Computed values

| Crystal | Space group | Functional | Volume [Å³ per atom] |
|---|---|---|---|
| Y₃Au | Cmcm, #63 | r²SCAN | 28.9 |
| La₃CuAl₃ | C2/m, #12 | r²SCAN | 24.8 |
| KTlRuO₄ | P1̄, #2 | r²SCAN+rVV10 | 16.5 |
| Zr4MnRh3 | P4/mmm | r²SCAN | 17.9 |